Task: estimate the HSE06 result for a (110)-oriented surface of MgB$_{7}$ (magnesium heptaboride) in #74 (terminated by a half layer of Mg over 2 B, from the bulk band edges).
Answer: electron affinity 3.4 eV

Q: What does r²SCAN give for a (001)-oriented surface of t-hafnia (terminated by O over Hf, from the bulk band edges)?
A: The electron affinity is 3.0 eV.
Experiment gives HfO2 (phase not stated) an electron affinity of 2.7 eV.

Task: estimate the r²SCAN result for a (010)-oriented surface of Ca$_{2}$Ru$_{2}$O$_{7}$ in #46 (terminated by a half layer of O over a half layer of Ca$_{2}$Ru$_{2}$, a half layer of O and O, from the bulk band edges).
Answer: electron affinity 5.0 eV

Q: What does HSE06 give for a (11$\bar{2}$0)-oriented surface of BaSrCaMgSi$_{2}$O$_{8}$ in #156 (terminated by 2 O over BaSrCaMgSi$_{2}$O$_{4}$, from the bulk band edges)?
A: The electron affinity is 0.5 eV.

Q: What does HSE06 give for the (10-11) surface of GaAl7O12 in R-3 (ending in 4 O over GaAl3, from the bulk band edges)?
A: The electron affinity is 0.6 eV.

Q: What does r²SCAN give for a (001)-oriented surface of KNaPrNbO$_{5}$ in #129 (terminated by a half layer of K over O, from the bulk band edges) (remark: 4f levels left out)?
A: The electron affinity is 0.6 eV.

Task: estimate the r²SCAN result for a (101)-oriented surface of BaSm$_{2}$PtO$_{5}$ in #127 (terminated by Sm over 2 O, from the bulk band edges) (remark: 4f levels left out).
Answer: electron affinity 1.2 eV

Task: estimate the r2SCAN+rVV10 result for the (01-120) surface of CdAl4Sb4S in R3m (ending in half a plane of CdS over Al4Sb4, from the bulk band edges).
Answer: electron affinity 4.0 eV

Q: What does HSE06 give for the (001) surface of KTlO in C2/m (ending in K over O, from the bulk band edges)?
A: The electron affinity is 1.0 eV.

Q: What does HSE06 give for a (100)-oriented surface of Rb$_{2}$Cu$_{2}$TiS$_{4}$ in #132 (terminated by a half layer of Cu over Rb, from the bulk band edges)?
A: The electron affinity is 1.6 eV.

Q: What does HSE06 give for a (110)-oriented surface of tetragonal perovskite SZO (terminated by Sr$_{2}$O$_{2}$ over O, from the bulk band edges)?
A: The electron affinity is 0.1 eV.

Q: What does r²SCAN give for a (01$\bar{1}$2)-oriented surface of 51R-silicon carbide (terminated by a half layer of Si$_{2}$C$_{2}$ over SiC (out of Si$_{3}$C$_{3}$), Si$_{4}$C$_{4}$ (out of Si$_{5}$C$_{5}$), Si$_{3}$C$_{2}$ (out of Si$_{3}$C$_{3}$) and Si$_{2}$C$_{2}$, from the bulk band edges)?
A: The electron affinity is 3.5 eV.
As measured, SiC (4H, P63mc) has an electron affinity of 3.7 eV.

Task: estimate the r2SCAN+rVV10 result for a (11$\bar{2}$0)-oriented surface of Rb$_{6}$HgSe$_{4}$ in #186 (terminated by Rb over RbSe, from the bulk band edges).
Answer: electron affinity 1.3 eV

Task: estimate the r²SCAN result for a (100)-oriented surface of SrY$_{2}$O$_{4}$ (strontium yttrium oxide) in #62 (terminated by a half layer of Sr over O, O, Y$_{2}$O, O, O, Y$_{2}$O, O, O, 2 Sr and O, from the bulk band edges).
Answer: electron affinity -0.1 eV

Q: What does r²SCAN give for a (10$\bar{1}$)-oriented surface of monoclinic sodium hexafluoroscandate (terminated by F over F, from the bulk band edges)?
A: The electron affinity is 0.8 eV.

Task: estimate the HSE06 result for a (100)-oriented surface of SrCu$_{2}$S$_{2}$ in #62 (terminated by S over 2 Sr, from the bulk band edges).
Answer: electron affinity 2.2 eV

Task: estimate the r²SCAN result for a (111)-oriented surface of MgTiIrAl in #216 (terminated by a half layer of Mg over Ti, from the bulk band edges).
Answer: electron affinity 2.7 eV

Q: What does HSE06 give for a (001)-oriented surface of SrSmCuS$_{3}$ in #62 (terminated by a half layer of Sr over S, from the bulk band edges) (remark: 4f levels left out)?
A: The electron affinity is 0.9 eV.

Q: What does HSE06 give for the (01-12) surface of K4CdCl6 in R-3c (ending in Cl over K, from the bulk band edges)?
A: The electron affinity is 2.8 eV.

Q: What does HSE06 give for a (100)-oriented surface of LiBeP in #129 (terminated by LiBeP over LiBeP, from the bulk band edges)?
A: The electron affinity is 3.1 eV.

Task: estimate the r2SCAN+rVV10 result for a (010)-oriented surface of Ba$_{3}$GaS$_{4}$Br in #62 (terminated by Ba over S, from the bulk band edges).
Answer: electron affinity 0.6 eV

Task: estimate the r²SCAN result for a (001)-oriented surface of KGdPdO$_{3}$ in #12 (terminated by K over O, from the bulk band edges).
Answer: electron affinity 1.4 eV

Q: What does HSE06 give for a (101)-oriented surface of Be$_{2}$SnSiP$_{4}$ in #82 (terminated by P over Be and P, from the bulk band edges)?
A: The electron affinity is 3.9 eV.

Task: estimate the HSE06 result for the (1110) surface of Mg2CdZn2Te5 in I-4m2 (ending in Mg2CdZn2Te5 over Mg2CdZn2Te5, from the bulk band edges).
Answer: electron affinity 3.5 eV